Simulation summary

Task: estimate the DFT (LDA) result for RbMg3CdP3 (Pmm2) (remark: without LO-TO splitting).
Answer: highest Γ-point phonon frequency 369 1/cm

Task: estimate the MACE-MPA-0 (machine-learned potential) result for Cu7Ag2 (P-31m) (remark: without LO-TO splitting).
Answer: highest Γ-point phonon frequency 211 1/cm

Q: What does DFT (r2SCAN) give for Au6InAl (P4/mmm) (constrained to the Pt6InAl lattice) (remark: without LO-TO splitting)?
A: The highest Γ-point phonon frequency is 261 1/cm.

Task: estimate the DFT (PBEsol) result for La2FeIr4Ga3 (P-4m2) (remark: not the ground state; without LO-TO splitting).
Answer: highest Γ-point phonon frequency 250 1/cm

Task: estimate the DFT (LDA) result for Sc2N3 (P-3m1) (constrained to the U2N3 lattice) (remark: without LO-TO splitting).
Answer: highest Γ-point phonon frequency 374 1/cm

Q: What does MEAM (force field) give for CrFe3 (R-3m) (remark: without LO-TO splitting)?
A: The highest Γ-point phonon frequency is 270 1/cm.

Q: What does SevenNet-0 (machine-learned potential) give for PdV2AsTe (P21/m) (remark: without LO-TO splitting)?
A: The highest Γ-point phonon frequency is 311 1/cm.

Q: What does MACE-MPA-0 (machine-learned potential) give for Co2CuPtRu2Si6 (Pm) (remark: doubtful: it relaxed to a cell whose proportions differ from the given one's by over 8%; without LO-TO splitting)?
A: The highest Γ-point phonon frequency is 450 1/cm.

Task: estimate the SevenNet-0 (machine-learned potential) result for KIn3I4 (Cmmm) (remark: without LO-TO splitting).
Answer: highest Γ-point phonon frequency 88 1/cm

Task: estimate the PET-MAD-S 1.6 (machine-learned potential) result for Ga5N2PBi2 (R3m) (remark: without LO-TO splitting).
Answer: highest Γ-point phonon frequency 646 1/cm

Q: What does DFT (PBEsol) give for Cu2AgIn4 (R-3m) (remark: without LO-TO splitting)?
A: The highest Γ-point phonon frequency is 196 1/cm.

Task: estimate the MACE-MPA-0 (machine-learned potential) result for MnCo2Ni8 (C2/m) (remark: without LO-TO splitting).
Answer: highest Γ-point phonon frequency 245 1/cm

Task: estimate the EAM (force field) result for Fe4CoPd2Ni (I4/mmm) (remark: without LO-TO splitting).
Answer: highest Γ-point phonon frequency 262 1/cm

Q: What does PET-OMAD-S (machine-learned potential) give for BaIn6Si2 (P4/mmm) (remark: without LO-TO splitting)?
A: The highest Γ-point phonon frequency is 349 1/cm.

Q: What does MACE-MPA-0 (machine-learned potential) give for Hf3Ir2PdZnIn2 (Amm2) (remark: without LO-TO splitting)?
A: The highest Γ-point phonon frequency is 223 1/cm.

Task: estimate the DFT (PBEsol) result for LaSb (P4/mmm) (on the lattice of PuSb) (remark: without LO-TO splitting).
Answer: highest Γ-point phonon frequency 189 1/cm